Computed values

Crystal, System, Theory, Remark, Result
BaTiO₃ (perovskite), "(110) film clamped to the lattice of SrRuO3, space group Amm2, pseudocubic axes a ≤ b, single domain at 0 K and fixed strain", DFT (PBEsol), "the same calculation in r2SCAN+rVV10 missed its lab check; the cell is polar, so this may be a frozen ferroelectric's response", ΔD/(ε_0 ΔE) normal to the film between E = ±1 MV/cm 41.7; out-of-plane ΔP at 1 MV/cm (stiffer polarity) 3.27 μC cm⁻²; stored energy density at an out-of-plane field of 1 MV/cm in the stiffer direction 1.58 J/cm³
rutile (100) TiO₂/ZrO₂ SL, "1 and 1 cation planes in turn, stress-free, space group Cmc21, the ideal rutile cell's axes, single domain at 0 K and fixed strain", DFT (PBEsol), "the same calculation in r2SCAN+rVV10 missed its lab check; the cell is polar, so this may be a frozen ferroelectric's response; undoped rutile TiO2 comes out much too soft", k value normal to the layers between fields of ±1 MV/cm 42.1; dielectric polarisation induced along the layer normal by a 1 MV cm⁻¹ field 3.64 μC cm⁻²; energy storage density (ESD) for a cross-plane field of 1 MV/cm 1.81 J/cm³
anatase TiO₂ co-doped with 1 Sc substituting for Ti and 1 interstitial H per 8 formula units, "most stable configuration found, fully relaxed cell, monoclinic Cm, parent anatase axes with a ≤ b, monodomain, constant strain, T = 0 K", r²SCAN+rVV10 with PBEsol's Born charges and ε∞, this method missed its lab check, "dielectric constant along a between fields of ±1 MV/cm 53.3; induced dipole moment per unit volume along a at 1 MV/cm (stiffer bias polarity) 4.54 μC cm⁻²; W_st (1 MV/cm, E ∥ a, stiffer sense) 2.23 J/cm³; electric-field-induced polarisation at 1 MV/cm along the softer of the ±a directions 4.73 μC cm⁻²; dielectric energy density under 1 MV/cm applied in the more polarizable sense along a 2.36 J/cm³"
"(La, Cl) co-doped rutile TiO₂ with 2 La replacing Ti and 2 Cl replacing O in 8 formula units", "configuration: lowest energy found, geometry: stress-free, space group: P1, axes: ideal rutile with a ≤ b, single domain, 0 K, fixed strain", r²SCAN+rVV10 with PBEsol's Born charges and ε∞, this method missed its lab check; the rutile cell is probably only metastable; the rutile cell is partly reconstructed; undoped rutile TiO2 comes out much too soft, "dielectric constant along a between fields of ±1 MV/cm 31.1; induced dipole moment per unit volume along a at 1 MV/cm (stiffer bias polarity) 2.64 μC cm⁻²; W_st (1 MV/cm, E ∥ a, stiffer sense) 1.33 J/cm³; electric-field-induced polarisation at 1 MV/cm along the softer of the ±a directions 2.69 μC cm⁻²; dielectric energy density under 1 MV/cm applied in the more polarizable sense along a 1.33 J/cm³"
rutile TiO2 with 1 Dy for Ti and 1 interstitial H in 8 formula units, "lowest arrangement found, stress-free, space group P1, the ideal rutile cell's axes a ≤ b, single domain at 0 K and fixed strain", DFT (PBEsol), "the same calculation in r2SCAN+rVV10 missed its lab check; the cell is polar, so this may be a frozen ferroelectric's response; undoped rutile TiO2 comes out much too soft", "effective dielectric constant along the c axis over a ±1 MV/cm field range 76.2; induced polarization at 1 MV/cm in the stiffer direction along the c axis 6.45 μC cm⁻²; W_st at 1 MV/cm (along c, stiffer sense) 3.18 J/cm³; P_ind (1 MV/cm, c axis, softer polarity) 6.86 μC cm⁻²; energy storage density at 1 MV/cm in the softer direction along the c axis 3.46 J/cm³"
rutile TiO2 with 3 Hf for Ti in 8 formula units, "one quasi-random cell, stress-free, space group Imm2, the ideal rutile cell's axes a ≤ b, single domain at 0 K and fixed strain", r²SCAN+rVV10 with PBEsol's Born charges and ε∞, "this method missed its lab check; the cell is polar, so this may be a frozen ferroelectric's response; undoped rutile TiO2 comes out much too soft", "effective dielectric constant along the c axis over a ±1 MV/cm field range 77.5; electric-field-induced polarisation in the c direction at 1 MV/cm 6.77 μC cm⁻²; W_st (1 MV/cm, E ∥ c) 3.38 J/cm³"
rutile TiO2 with 1 Te for Ti in 16 formula units, "stress-free, space group Cm, the ideal rutile cell's axes a ≤ b, single domain at 0 K and fixed strain", DFT (PBEsol), "the same calculation in r2SCAN+rVV10 missed its lab check; functionals disagree on how polar it is; seems to include a switch that may be irreversible; the cell is polar, so this may be a frozen ferroelectric's response; undoped rutile TiO2 comes out much too soft", "effective dielectric constant along the c axis over a ±1 MV/cm field range 414; induced polarization at 1 MV/cm in the stiffer direction along the c axis 21.89 μC cm⁻²; W_st at 1 MV/cm (along c, stiffer sense) 8.79 J/cm³; P_ind (1 MV/cm, c axis, softer polarity) 51.17 μC cm⁻²; energy storage density at 1 MV/cm in the softer direction along the c axis 9.09 J/cm³"
Si-doped anatase TiO₂ (2 Si replacing Ti per 8 f.u.), "one quasi-random supercell, fully relaxed lattice, C2/m symmetry, parent anatase axes a ≤ b, monodomain response at 0 K and fixed strain", DFT (LDA), the same calculation in r2SCAN+rVV10 missed its lab check, "large-signal ε_r (E ∥ b, ±1 MV/cm) 31.0; P(1 MV/cm) − P(0) along b 2.66 μC cm⁻²; stored energy density U under an electric field of 1 MV/cm along b 1.33 J/cm³"
perovskite SrTiO₃ with 1 substitutional W_Ti and 1 V_Sr in 8 formula units, "lowest arrangement found, stress-free, space group R3, pseudocubic axes a ≤ b ≤ c, single domain at 0 K and fixed strain", r²SCAN+rVV10 with PBEsol's Born charges and ε∞, "this method missed its lab check; seems to include a switch that may be irreversible; the cell is polar, so this may be a frozen ferroelectric's response; omits the quantum motion that keeps real SrTiO3 non-polar", "effective dielectric constant along the c axis over a ±1 MV/cm field range 224; induced polarization at 1 MV/cm in the stiffer direction along the c axis 8.31 μC cm⁻²; W_st at 1 MV/cm (along c, stiffer sense) 3.81 J/cm³; P_ind (1 MV/cm, c axis, softer polarity) 31.22 μC cm⁻²; energy storage density at 1 MV/cm in the softer direction along the c axis 10.56 J/cm³"
rutile TiO₂, "(001)-oriented film under +2% biaxial strain, space group I4̄, axes of the ideal rutile cell with a ≤ b, single domain, 0 K, constant strain", DFT (PBEsol), the same calculation in r2SCAN+rVV10 missed its lab check; the field probably drives it into or near another form; undoped rutile TiO2 comes out much too soft, ΔD/(ε_0 ΔE) normal to the film between E = ±1 MV/cm 530; out-of-plane ΔP at 1 MV/cm 46.87 μC cm⁻²; out-of-plane energy storage density at 1 MV/cm 24.85 J/cm³
anatase cell of 12 TiO₂ units in which aluminum replaces 2 of the titanium atoms and 1 oxygen atom is missing, "space group P1, single quasi-random configuration, referred to ideal anatase axes with a ≤ b, one domain at 0 K, cell clamped at its stress-free size and shape", r²SCAN+rVV10 with PBEsol's Born charges and ε∞, this method missed its lab check, "large-signal ε_r (E ∥ b, ±1 MV/cm) 39.1; b-axis induced polarization at E = 1 MV/cm (stiffer bias polarity) 3.36 μC cm⁻²; stored energy density at 1 MV/cm along the b axis for the stiffer field polarity 1.66 J/cm³; field-induced polarization at 1 MV/cm along b in the softer sense 3.38 μC cm⁻²; ESD at 1 MV/cm along b (softer bias polarity) 1.67 J/cm³"
4-formula-unit SrTiO₃ perovskite supercell with 1 La substituted for Sr and 1 Al for Ti, "lowest-energy config. found, film: (001), biaxial strain: +1%, SG P1, axes: pseudocubic with a ≤ b, single domain, const. strain, T = 0 K", DFT (LDA), "the same calculation in r2SCAN+rVV10 missed its lab check; for one orientation of the dopants; the cell is polar, so this may be a frozen ferroelectric's response; omits the quantum motion that keeps real SrTiO3 non-polar", ΔD/(ε_0 ΔE) normal to the film between E = ±1 MV/cm 53.0; out-of-plane ΔP at 1 MV/cm (stiffer polarity) 4.56 μC cm⁻²; stored energy density at an out-of-plane field of 1 MV/cm in the stiffer direction 2.27 J/cm³